Computed values

r2SCAN+rVV10 with HSE06 band edges predicts that trigonal Ag₂F (101̄0) on an olivine-type BeAl₂O₄ (100) substrate (remark: this method failed a lab check: a barrier's change between two metals on one substrate) has a barrier height Φ_Bn of 6.12 eV and a barrier height Φ_Bp of 2.29 eV. r2SCAN+rVV10 with HSE06 band edges predicts that rhombohedral Zr₃O (0001) on a trigonal MgBr₂ (0001) substrate, fit 2 (remark: this method failed a lab check: a barrier's change between two metals on one substrate) has a barrier height Φ_Bn of 0.673 eV and a barrier height Φ_Bp of 4.79 eV. r2SCAN+rVV10 with HSE06 band edges gives tetragonal Sn (100) on a perovskite LaLuO₃ (100) substrate (remark: this method failed a lab check: a barrier's change between two metals on one substrate) a barrier height Φ_Bn of 2.99 eV and a barrier height Φ_Bp of 3.56 eV. r2SCAN+rVV10 with HSE06 band edges gives Pbcn Mo2C(111) on Pnnm OsSb2(010) (remark: this method failed a lab check: a barrier's change between two metals on one substrate) a barrier height Φ_Bn of 0.0399 eV and a barrier height Φ_Bp of 0.845 eV. r2SCAN+rVV10 with HSE06 band edges predicts that P6/mmm LaCu2(10-10) on Pbam PbZrO3(100) (remark: this method failed a lab check: a barrier's change between two metals on one substrate) has a barrier height Φ_Bn of 0.745 eV and a barrier height Φ_Bp of 2.79 eV. r2SCAN+rVV10 with HSE06 band edges predicts that hexagonal Ti₃Se₄ (101̄0) on a tetragonal AlGaAs₂ (100) [zincblende (110)] substrate (remark: this method failed a lab check: a barrier's change between two metals on one substrate) has a barrier height Φ_Bn of 0.852 eV and a barrier height Φ_Bp of 0.898 eV. r2SCAN+rVV10 with HSE06 band edges predicts that Pd(001) on NaF(001) (rock salt structure) has a barrier height Φ_Bn of 4.57 eV. r2SCAN+rVV10 with HSE06 band edges gives NaCl-type ThGe (100) on an orthorhombic LiC (112) substrate (remark: this method failed a lab check: a barrier's change between two metals on one substrate) a barrier height Φ_Bn of 0.707 eV and a barrier height Φ_Bp of 3.94 eV. r2SCAN+rVV10 with HSE06 band edges gives Fm-3m LaS(100) on Cmc21 Bi2SiO5(110) (remark: this method failed a lab check: a barrier's change between two metals on one substrate) a barrier height Φ_Bn of -0.105 eV and a barrier height Φ_Bp of 3.84 eV. r2SCAN with HSE06 band edges predicts that a Pb/AlSb (001) Schottky junction (remark: this method failed a lab check: a barrier's change between two contacts on one III–V crystal; this method failed a lab check: a barrier's change between two nitrides or other such compounds on Si or Ge) has a barrier height Φ_Bn of 1.19 eV and a barrier height Φ_Bp of 0.385 eV. r2SCAN+rVV10 with HSE06 band edges predicts that the Cu (111)/single-layer MoSSe (Se side down) contact (remark: this method failed a lab check: a barrier's change between two contacts, against spectra) has a barrier height Φ_Bn of 0.693 eV and a barrier height Φ_Bp of 1.25 eV. r2SCAN+rVV10 with HSE06 band edges gives I41/amd Sn(110) on C2/c Y2SiO5(20-1), fit 3 (remark: this method failed a lab check: a barrier's change between two metals on one substrate) a barrier height Φ_Bn of 2.36 eV and a barrier height Φ_Bp of 4.20 eV. r2SCAN+rVV10 with HSE06 band edges predicts that tetragonal PdHg (111) on a kesterite Cu₂ZnGeTe₄ (001) substrate (remark: this method failed a lab check: a barrier's change between two metals on one substrate) has a barrier height Φ_Bn of 0.188 eV and a barrier height Φ_Bp of 0.201 eV. r2SCAN+rVV10 with HSE06 band edges gives rhombohedral Bi₄Se₃ (0001) on a rhombohedral Ga₂O₃ (0001) substrate (remark: this method failed a lab check: a barrier's change between two metals on one substrate) a barrier height Φ_Bn of 1.72 eV and a barrier height Φ_Bp of 2.92 eV. r2SCAN+rVV10 with HSE06 band edges predicts that tetragonal FePt (101) on a tetragonal MgF₂ (101) substrate (remark: this method failed a lab check: a barrier's change between two metals on one substrate) has a barrier height Φ_Bn of 3.38 eV and a barrier height Φ_Bp of 6.26 eV. r2SCAN+rVV10 with HSE06 band edges gives cubic TiC (100) on a cubic InP (100) substrate (remark: this method failed a lab check: a barrier's change between two metals on one substrate) a barrier height Φ_Bn of 0.0662 eV and a barrier height Φ_Bp of 1.32 eV. r2SCAN+rVV10 with HSE06 band edges predicts that monolayer GaTe on Au(110) (remark: this method failed a lab check: a barrier's change between two contacts, against spectra) has a barrier height Φ_Bn of 0.589 eV and a barrier height Φ_Bp of 1.53 eV. r2SCAN+rVV10 with HSE06 band edges gives monolayer PdSe2 on MoSi2(110) (remark: the sheet didn't stay whole; this method failed a lab check: a barrier's change between two contacts, against spectra) a barrier height Φ_Bn of 0.784 eV and a barrier height Φ_Bp of 1.46 eV. r2SCAN with HSE06 band edges gives a HfSi₂/AlAs (110) Schottky junction (remark: this method failed a lab check: a barrier's change between two contacts on one III–V crystal; this method failed a lab check: a barrier's change between two nitrides or other such compounds on Si or Ge) a barrier height Φ_Bn of 0.483 eV and a barrier height Φ_Bp of 1.51 eV. r2SCAN+rVV10 with HSE06 band edges gives hexagonal NbAu₂ (112̄0) on a cubic BN (100) substrate (remark: this method failed a lab check: a barrier's change between two metals on one substrate) a barrier height Φ_Bn of 2.62 eV and a barrier height Φ_Bp of 3.18 eV. r2SCAN+rVV10 with HSE06 band edges predicts that face-centered cubic Ag (110) on a zinc-blende BeTe (110) substrate (remark: this method failed a lab check: a barrier's change between two metals on one substrate) has a barrier height Φ_Bn of 1.44 eV and a barrier height Φ_Bp of 0.942 eV. r2SCAN+rVV10 with HSE06 band edges predicts that P6/mmm TaB2(0001) on Fm-3m K2SiF6(111) (remark: this method failed a lab check: a barrier's change between two metals on one substrate) has a barrier height Φ_Bn of 6.54 eV and a barrier height Φ_Bp of 3.66 eV. r2SCAN+rVV10 with HSE06 band edges predicts that L21 Co₂FeAl (111) on an orthorhombic Ag₃PSe₄ (010) substrate (remark: this method failed a lab check: a barrier's change between two metals on one substrate) has a barrier height Φ_Bn of 0.812 eV and a barrier height Φ_Bp of 0.516 eV. r2SCAN+rVV10 with HSE06 band edges predicts that α-Al (111) on a cubic RbBr (100) substrate (remark: this method failed a lab check: a barrier's change between two metals on one substrate) has a barrier height Φ_Bn of 2.30 eV and a barrier height Φ_Bp of 3.06 eV.